DFT results

When AgPbBiSe3 (silver lead bismuth selenide) (Imm2, no. 44) is calculated with r2SCAN+rVV10, the volume is 26 Å^3/atom.
We ran r2SCAN with the gap of HSE06, with independent particles on HfTiO4 (hafnium titanium oxide) (P21/c, no. 14) and found that its extinction coefficient k of the film at 365 nm is 0.00 and its thin-film refractive index (n) at λ = 365 nm is 2.48.
When Zr2Hf2HgSr2BaO12 (C2, no. 5) is calculated with r2SCAN, the ΔE_f is -3.3 eV atom⁻¹.
When the (210) surface of CaAuGa (Pnma) is calculated with r2SCAN, the surface energy is 0.9 J/m2.
We ran r2SCAN+rVV10 on Ba4PdP2 (barium palladium phosphide) (I-42d, no. 122) (temperature: 300) and found that its maximum directional lattice thermal conductivity at room temperature from the Boltzmann transport equation with r2SCAN is 1.40 W m⁻¹ K⁻¹, its average LTC at room temperature excluding isotope scattering, from r2SCAN Boltzmann transport calculations is 1.27 W m⁻¹ K⁻¹, its fractional four-phonon contribution to the inverse lifetime of heat-carrying phonons at room temperature from Boltzmann transport theory at the r2SCAN level is 9.1 %, its phonon mean free path at which the normalized cumulative κ_L reaches 0.5 (BTE with r2SCAN, T = 300 K) is 24.2 nm, its κ_ph,a (300 K, r2SCAN BTE) is 1.20 W m⁻¹ K⁻¹ and its κ_lat,b (300 K, BTE, r2SCAN) is 1.20 W m⁻¹ K⁻¹.
When Bi2Te3 (R-3m) is measured, the density is 7.7 g/cm³ (tetradymite) and the cohesive energy is 2.34 eV per atom (heats of formation). When tellurobismuthite (Bi2Te3) is calculated with r2SCAN+rVV10, the density is 7.59 g/cc, the ΔE vs. competing phases is -64 meV per atom and the cohesive energy is 2.79 eV atom⁻¹.
When ThSrAsP (I41md, no. 109) is calculated with r2SCAN+rVV10, the density is 6.29 g/cc, the ΔE vs. competing phases is 37 meV per atom and the cohesive energy is 5.29 eV atom⁻¹.
When CuRhO2 (copper rhodium oxide) (R-3m, no. 166) is calculated with r2SCAN+U, the density is 7.97 g/cc and the ΔE vs. competing phases is 230 meV per atom.
When ZnBe3Se4 (zinc beryllium selenide) (I-42m, no. 121) is calculated with r2SCAN, the ΔE_f is -0.9 eV atom⁻¹.
When Cs2TlPbF6 (cesium thallium lead fluoride) (Fm-3m, no. 225) is calculated with r2SCAN+rVV10, the density is 6.16 g/cc, the ΔE vs. competing phases is 74 meV per atom, the cohesive energy is 3.77 eV atom⁻¹ and the DOS(E_F) is 0.26 per eV per atom.
We ran r2SCAN+U on Ca7Cr4O24P2 (P1, no. 1) and found that its volume is 15 Å^3/atom.
We ran r2SCAN+rVV10 on InHg2Ag2AsSe6(001) (Cm, no. 8) and found that its surface energy is 0.4 J/m2.
We ran r2SCAN on Ca3OsN3 (calcium osmium nitride) (Cmcm, no. 63) and found that its rms electron velocity at the Fermi level is 1.35 10⁵ m/s, its intraband plasma frequency for a-axis polarisation is 0.62 eV, its Drude plasma frequency for E ∥ b is 0.55 eV and its Drude plasma frequency for E ∥ c is 1.15 eV.
When IrV3O8 (Pmmm) is calculated with Meep, on r2SCAN+U, the WGP ER (λ = 365 nm) is 15.2 dB and the TM transmittance of the wire-grid polarizer at 365 nm is 73 %.
When NaMg3NbAs4 (sodium magnesium niobium arsenide) (P-43m, no. 215) (temperature: 300) is calculated with r2SCAN, the maximum directional lattice thermal conductivity at room temperature from the Boltzmann transport equation with r2SCAN is 5.12 W m⁻¹ K⁻¹, the average LTC at room temperature excluding isotope scattering, from r2SCAN Boltzmann transport calculations is 5.15 W m⁻¹ K⁻¹, the fractional four-phonon contribution to the inverse lifetime of heat-carrying phonons at room temperature from Boltzmann transport theory at the r2SCAN level is 16.2 %, the phonon mean free path at which the normalized cumulative κ_L reaches 0.5 (BTE with r2SCAN, T = 300 K) is 87.9 nm, the κ_ph,a (300 K, r2SCAN BTE) is 5.12 W m⁻¹ K⁻¹ and the κ_lat,b (300 K, BTE, r2SCAN) is 5.12 W m⁻¹ K⁻¹.
When TiNbC2 (titanium niobium carbide) (R-3m, no. 166) is calculated with r2SCAN, the magnetic moment is 0.0 μB/atom.
We ran rev-vdW-DF2 on Pd4Na8TeS7 (Pm, no. 6) and found that its magnetic moment is 0.0 μB/atom.
We ran HSEsol on MgAl4Te7 (C2) and found that its calculated direct gap E_g^dir is 2.44 eV, its calculated energy gap including spin-orbit interaction is 2.11 eV, its density is 4.53 g/cc and its ΔE vs. competing phases is 8 meV per atom.
We ran r2SCAN on Al2TeO6(101) (P42/mnm, no. 136) and found that its surface energy is 1.5 J/m2.
When NH4Ga4F12 (I-43m, no. 217) is calculated with r2SCAN, the transparency bandwidth above the lowest plasmon energy is 7.59 eV, the hyperbolic bandwidth is 0.00 eV, the chroma is 95, the CIE L* is 47, the redness (a*) is 55 and the yellowness (b*) is 78.
When Al3Ge10P3 (Pmm2, no. 25) is calculated with r2SCAN+rVV10, the modulus of rigidity is 53 GPa and the Young's modulus of elasticity is 131 GPa.
We ran r2SCAN on BeZrBC (P-3m1, no. 164) and found that its density is 5.24 g/cc, its ΔE vs. competing phases is 86 meV per atom, its cohesive energy is 6.50 eV atom⁻¹ and its DOS(E_F) is 0.25 per eV per atom.
We ran PBE0 on AcZrNbO6 (actinium zirconium niobium oxide) (C2/m, no. 12) and found that its volume is 15 Å^3/atom.
We ran r2SCAN on PaS (protactinium sulfide) (Fm-3m, no. 225) and found that its density is 10.40 g/cc, its ΔE vs. competing phases is -83 meV per atom, its cohesive energy is 6.40 eV atom⁻¹ and its DOS(E_F) is 1.92 per eV per atom.